ReSSe, sheet; DFT-PBEsol; vacuum work function: 4.26 eV
ordered Zr0.5Ti0.5Se2, two-dimensional crystal, biaxially strained in plane by +1.6%; PBE+SOC (remark: doubtful); vacuum work function: 5.33 eV
ordered Ti0.5Zr0.5BiBr, two-dimensional crystal; vdW-DF-cx; vacuum work function: 4.44 eV
ordered MoSe0.5Te1.5, two-dimensional crystal, biaxially strained in plane by +3%; optB86b-vdW (remark: doubtful); vacuum work function: 4.73 eV
CrAsSe4, two-dimensional crystal, biaxially strained in plane by +1.5%; DFT-PBEsol; vacuum work function: 5.57 eV
ordered SnSe1.5Te0.5, two-dimensional crystal, fixed W2Se3Te cell; DFT-PBEsol (remark: doubtful); vacuum work function: 5.13 eV
NbWTe4, two-dimensional crystal, biaxially strained in plane by +3%; DFT (LDA); vacuum work function: 5.26 eV
HfVSe2Te2, two-dimensional crystal; DFT-PBEsol (remark: doubtful); vacuum work function: 5.20 eV
MoReSe4, sheet; DFT-PBE; vacuum work function: 4.30 eV
NbW2S6, two-dimensional crystal, biaxially strained in plane by -2%; DFT-PBEsol; vacuum work function: 5.78 eV
WReS4, two-dimensional crystal; DFT-PBE; vacuum work function: 4.34 eV
NiFePBr, two-dimensional crystal, uniaxial strain of +0.8% in the sheet plane, transverse to the shortest primitive vector; DFT-PBEsol (remark: doubtful); vacuum work function: 4.77 eV
Re2SSe3, sheet, on the lattice of W2SSe3; DFT-PBE (remark: doubtful); vacuum work function: 4.28 eV
TaS2, two-dimensional crystal, biaxially strained in plane by +3%; DFT (r2SCAN); vacuum work function: 5.17 eV
C, two-dimensional crystal, biaxially strained in plane by +3%; rSCAN (remark: doubtful); vacuum work function: 4.59 eV
TaMoS4, two-dimensional crystal; DFT-PBEsol; vacuum work function: 6.01 eV